When (2,4-dimethylpentadienyl)(ethylcyclopentadienyl)ruthenium adsorbed on a full inhibitor layer of (dimethylamino)trimethylsilane (bound by SiMe3(NMe2) → SiC5H14N* + ½ H2; 1.9 per nm²), less one molecule per cell, on bare Ru(0001) (1.57 nm² cell, gas at 10 Pa) is calculated with transition-state theory on rev-vdW-DF2//r2SCAN+rVV10 (remark: not checked against measurements; with estimated vibrations), the base-10 logarithm of the equilibrium fractional coverage of the intact adsorbate at 250 °C, without reactions is -5.3.
We ran transition-state theory on optB88-vdW//r2SCAN+rVV10 on RuO4 adsorbed on a full inhibitor layer of 1,3-dimethylimidazol-2-ylidene (bound by IMe + H* → C5H9N2*; 0.7 per nm²) on amorphous SiO₂ with 4.1 OH/nm² (cell footprint 1.45 nm², gas pressure set to 10 Pa) (remark: not checked against measurements; one patch of a glass that a learned potential made; the slab has a lower form; with estimated vibrations) and found that its base-10 logarithm of the equilibrium fractional coverage of the intact adsorbate at 250 °C, without reactions is -5.8.
We ran transition-state theory on rev-vdW-DF2//r2SCAN+rVV10 on tetrakis(tert-butoxo)hafnium adsorbed on a full inhibitor layer of acetic acid (bound by AcOH → C2H3O2* + ½ H2; 7.4 per nm²) on clean W(110) (cell footprint 1.48 nm², gas pressure set to 10 Pa) (remark: not checked against measurements; with estimated vibrations) and found that its base-10 logarithm of the equilibrium fractional coverage of the intact adsorbate at 250 °C, without reactions is -11.9.
We ran transition-state theory on optB88-vdW//r2SCAN+rVV10 on (cyclopentadienyl)tris(dimethylamido)hafnium adsorbed on a full inhibitor layer of acetic acid (bound by AcOH + NH2* → C2H3O2* + NH3; 4.3 per nm²) on amorphous Si₃N₄ film surface with NH₂ and NH site densities of 4.3 and 4.3 nm⁻², respectively (cell footprint 1.16 nm², gas pressure set to 10 Pa) (remark: not checked against measurements; one patch of a glass that a learned potential made; the slab has a lower form; with estimated vibrations) and found that its base-10 logarithm of the equilibrium fractional coverage of the intact adsorbate at 250 °C, without reactions is -5.2.
When AsH3 adsorbed on Si0.5Ge0.5(100)-(2×1), with one H on each dimer atom (1.22 nm² cell, gas at 10 Pa) is calculated with transition-state theory on r2SCAN+rVV10 (remark: not checked against measurements; one random arrangement of the alloy), the base-10 logarithm of the equilibrium fractional coverage of the intact adsorbate at 250 °C, without reactions is -8.9.
When MoO2Cl2 adsorbed on a full inhibitor layer of butylphosphonic acid (bound by BuPO3H2 → PC4H10O3* + ½ H2; 5.6 per nm²), less one molecule per cell, on bare TiN(100) (1.78 nm² cell, gas at 10 Pa) is calculated with transition-state theory on optB88-vdW//r2SCAN+rVV10 (remark: not checked against measurements; the adsorbed precursor is ionized, so this holds only at about one per cell; with estimated vibrations), the base-10 logarithm of the equilibrium fractional coverage of the intact adsorbate at 400 °C, without reactions is -6.9.
We ran transition-state theory on optB88-vdW//r2SCAN+rVV10 on tricarbonyl(cycloheptatriene)molybdenum adsorbed on amorphous Al₂O₃ with 7.2 OH/nm² (cell footprint 1.11 nm², gas pressure set to 10 Pa) (remark: not checked against measurements; one patch of a glass that a learned potential made; the slab has a lower form) and found that its base-10 logarithm of the equilibrium fractional coverage of the intact adsorbate at 250 °C, without reactions is -3.6.
We ran transition-state theory on optB88-vdW//r2SCAN+rVV10 on MoO2Cl2 adsorbed on a full inhibitor layer of butanethiol (bound by BuSH → C4H9S* + ½ H2; 6.1 per nm²), less one molecule per cell, on clean Cu(111) (cell footprint 1.48 nm², gas pressure set to 10 Pa) (remark: not checked against measurements; the inhibitors move aside, over an unknown barrier; with estimated vibrations) and found that its base-10 logarithm of the equilibrium fractional coverage of the intact adsorbate at 400 °C, without reactions is -6.4.